Simulation summary

Crystal & Case & Theory & Remark & log10 of the W(110)/Si3N4 uptake rate ratio at 150 °C & log10 of the W(110)/Si3N4 uptake rate ratio at 250 °C & log10 of the W(110)/Si3N4 uptake rate ratio at 350 °C \\
\hline
bare W(110) versus amorphous Si3N4 with 4.3 NH2 and 4.3 NH per nm² & initial uptake of (cyclopentadienyl)trimethoxohafnium after the inhibitor acetylacetone (enol) (100 Pa; a layer with a one-molecule gap in each cell wherever it stays), precursor at 10 Pa & transition-state theory on rev-vdW-DF2//r2SCAN+rVV10 (no better than guessing on published processes) & this method missed its lab check on sticking probabilities; first steps on ideal surfaces, not a film's selectivity; one patch of a glass that a learned potential made; the slab has a lower form; this approach missed its lab check on selectivity; uptake on W(110) is rough & 5.4 & 4.3 & 3.3 \\